formula; case; functional; remark; result
isolated slab of 6 cation layers cleaved from bulk brookite TiO2 parallel to (100); Miller indices referred to a 9.2 × 5.4 × 5.1 Å cell, 1 HF adsorbed per 28 Å² surface cell on each side; r2SCAN+rVV10; not checked against measurements; "average M–OH bond length for surface OH coordinated to 2 cations 1.99 Å; mean Bader charge q_B of surface OH species shared by 2 metal centres -0.57 e"
amorphous In-Ga-Zn-O (In:Ga:Zn = 1:3:2); "Zn atom (bonded to 3 O and 1 H; to 3 O without the defect; 1.69 Å from the defect) at interstitial H (charge -1; as H on metal; nearest metals Zn at 1.7 Å, Zn at 1.7 Å, Zn at 2.4 Å, Zn at 3.1 Å and In at 3.1 Å)"; HSE06 on r2SCAN geometries; "such values missed their lab check; a learned potential made the glass; usually not the lowest form at this charge; the sign means little, as η is near 1"; ⁶⁷Zn C_Q -15.6 MHz
H2S on an initially clean (111) surface of Cu2O; intact molecule, surface coverage 0.81 nm^-2; RPBE-D3//r2SCAN+rVV10; "not checked against measurements; distant slab atoms move, so it may depend on the cell's size; the surface is metastable, as it has a lower form"; electronic adsorption energy ΔE_ads, exothermic negative -1.27 eV
gaseous PHMe2; name: dimethylphosphine; ωB97M-V without VV10//ωB97X-D3(BJ); -; permanent dipole moment 1.23 D